Simulation summary

Crystal	Space group	Functional	Result
Mn3Fe3Co2Ni4	P4/mmm	r2SCAN	density ρ 7.94 g/cm3; N(EF) 0.50 per eV per atom
Sc6Hf2N	Fm-3m	PBEsol	density ρ 5.77 g/cm3; ΔE vs. competing phases 148 meV per atom; N(EF) 1.58 per eV per atom